Computed values

## hexagonal Cu3Sb (P6_3/mmc, hexagonal)
SG4 results
near-Fermi-level density of states (DOS, window half-width ≈ 0.2 eV): 0.247 states/eV per atom

## IrAgCu2Al4 (P3m1), -0.8% uniaxial strain along [0001]
PBEsol results
near-Fermi-level density of states (DOS, window half-width ≈ 0.2 eV): 0.235 states/eV per atom
strain energy E_s: 0.773 meV/atom
uniaxial stress (tension positive): -1.954 GPa